Task: estimate the MACE-MPA-0 (machine-learned potential) result for the (0001) surface of Ag3Sn (P63/mmc) (9.5 Å film).
Answer: surface energy per unit area 0.6 J m⁻²

Q: What does GGA-PBEsol give for As1 Au1 H1 La1 (11-20) (P3m1) (8.7 Å thick film)?
A: The surface energy per unit area is 0.9 J m⁻².

Task: estimate the GGA-PBEsol result for the (11-20) surface plane of gold antimonide (Au2Sb) (P6_3/mmc) (10.4 Å thick film).
Answer: surface energy per unit area 0.9 J m⁻²

Q: What does HISS+SOC give for the (110) surface of IrAsTe (P21/c) (13.1 Å film) (remark: doubtful: it includes the strain energy of another functional's geometry)?
A: The surface energy per unit area is 1.8 J m⁻².

Task: estimate the r2SCAN meta-GGA result for the (001) surface of Zr8Cu (I4/mmm) (6.3 Å film).
Answer: surface energy per unit area 1.5 J m⁻²

Task: estimate the vdW-DF-cx result for intermetallic ZrTi3Nb3 (110) (P2_1/m) (7.7 Å thick film) (remark: doubtful: it includes the strain energy of another functional's geometry).
Answer: surface energy per unit area 2.4 J m⁻²

Task: estimate the HSE06 hybrid DFT result for hexagonal ZrO (10-11) (5.2 Å thick film) (remark: doubtful: it includes the strain energy of another functional's geometry).
Answer: surface energy per unit area 1.7 J m⁻²

Task: estimate the PET-OMat-S (machine-learned potential) result for the (100) surface of Nb8Ni (I4/mmm) (4.8 Å film).
Answer: surface energy per unit area 2.4 J m⁻²